With r²SCAN, we obtain for the La-Mg-Rh-Ir compound La2Mg4RhIr (Amm2, orthorhombic) a formation energy from the elements of -0.5 eV atom⁻¹.